Crystal	Theory	Remark	Log10 of the reaction probability per collision from the gas (300 °C)
Al(CH₃)Cl₂(ads) → Al(CH₃)Cl(ads) + Cl(ads) on the Co(0001) surface	harmonic transition-state theory on rev-vdW-DF2	this method missed its lab check on barriers; further bonds break past the saddle	0.0